{"formula": "cubic BAs", "sg": "F-43m", "case": "interstitial H, charge 0, C3v symmetry", "xc": "PBEsol at r2SCAN's lattice", "H–B bond length at the defect (64-site supercell, single k-point) [Å]": 1.222}